DFT results

W4TaZrNb2Si4 in No. 38 was studied in r²SCAN, where its heat of formation equals -0.39 eV per atom.
Within HSE06, Rb3CsP2Cl10 in No. 25 is found to have a heat of formation of -1.36 eV per atom.
Within PBEsol, RuGdGe2 in No. 11 is found to have a heat of formation of -0.66 eV per atom.
Within PET-OMat-S (machine-learned potential), Cs2H2Te in No. 15 is found to have a heat of formation of -0.65 eV per atom.
Within optPBE-vdW, RhIrBaO6 in No. 149 is found to have a heat of formation of -1.46 eV per atom.
Within SevenNet-l3i5 (machine-learned potential), Zr2Al2BaO8 in No. 147 is found to have a heat of formation of -3.08 eV per atom.
Within HSE06, Ga4Ag4S6TeSe in No. 1 (remark: doubtful: it includes the strain energy of another functional's geometry) is found to have a heat of formation of -0.58 eV per atom.
Within MACE-MPA-0+D3(BJ) (machine-learned potential), C9H8BrNO in P-1 is found to have a heat of formation of -0.16 eV per atom.